Computed values

compound & symmetry & case & theory & remark & isotropic ¹³⁹La hyperfine coupling a [MHz] & axial ¹³⁹La hyperfine coupling b (A∥ = a + 2b) [MHz] \\
\hline
hexagonal La2O3 & P-3m1 & vacancy of La, charge 0, spin 1/2, about C1 symmetry, nucleus: La with 7 O at 2.27 to 2.86 Å, 3.35 Å from the atom with the most spin & r2SCAN on HSE06 geometries & a lower, rearranged state exists; the state is in doubt; the isotropic part lacks core polarization & 15.3 & 12.8 \\